Within HSE06 + SOC, hole-type charge carriers in Tl₂TiO₃ (space group Pnma, #62) is found to have a Seebeck coefficient (1e+18 cm⁻³ doping, 900 K) of 796 μV K⁻¹, a Seebeck coefficient (1e+19 cm⁻³ doping, 900 K) of 598 μV K⁻¹, a Seebeck coefficient (1e+20 cm⁻³ doping, 900 K) of 399 μV K⁻¹ and a Seebeck coefficient (1e+21 cm⁻³ doping, 900 K) of 196 μV K⁻¹.